Sm2MgGe2 in P4/mbm
functional: r2SCAN
remark: 4f moments left out
total magnetic moment per atom: 0.00 μB per atom